DFT results

CsKUS3 in C2/c by r2SCAN+rVV10 → ⟨V_Bader⟩(Cs) 40.8 Å^3, ⟨V_Bader⟩(K) 22.4 Å^3, ⟨V_Bader⟩(U) 23.3 Å^3, ⟨V_Bader⟩(S) 38.2 Å^3
Sc2MgRh4Al in P4/mmm by r2SCAN → number of 3d electrons per scandium atom in filled states 1.8, centroid of the occupied Sc 3d PDOS (EF = 0) -2.57 eV, number of 4d electrons per rhodium atom in filled states 8.5, centroid of the occupied Rh 4d PDOS (EF = 0) -2.44 eV, number of 3p electrons per aluminum atom in filled states 2.2, centroid of the occupied Al 3p PDOS (EF = 0) -3.31 eV